DFT results

O-doped AlAs (F-43m, 6.8×10²⁰ cm⁻³, 3.12% of As sites substituted), periodic array of neutral dopants, at the undoped r2SCAN lattice, site symmetry 3m, no spin-orbit coupling by LAK on r2SCAN geometries (remark: not checked against measurements) -> projection of the CBM state onto O 0.4 %, minority-minus-majority spin splitting of the conduction band minimum (CBM) 0.040 eV